DFT results

Compound  System  Theory  Remark  Surface energy (mean of both faces, relative to the crystal and free H2O at 0 K) [J/m2]  Energy change from the bare film (per H2O taken up, negative if favorable) [eV]
free-standing HfO2 slab (parent phase: antipolar orthorhombic Pbca, orientation: (201), cation layers: 8)  indexed on a 10.0 × 5.2 × 5.0 Å cell, with 3 H2O taken up on each face per 74 Å² cell  LDA on r2SCAN+rVV10 geometries  the same calculation in r2SCAN+rVV10 missed its lab check  0.5  -2.099